First-principles data

Task: estimate the DFT (PBEsol) result for triclinic RbTaOI3Br (#1) (remark: doubtful: it includes the strain energy of another functional's geometry).
Answer: formation energy from the elements -1.5 eV atom⁻¹

Q: What does DFT (PBEsol) give for monoclinic InGa2PAs2 (#8)?
A: The formation energy from the elements is -0.3 eV atom⁻¹.

Task: estimate the r2SCAN meta-GGA result for monoclinic Nb2MoS5Se (#8) (remark: doubtful: it includes the strain energy of another functional's geometry).
Answer: formation energy from the elements -1.1 eV atom⁻¹

Task: estimate the RPA@r2SCAN result for Cs2AlGaF8 (I4/mmm).
Answer: formation energy from the elements -3.3 eV atom⁻¹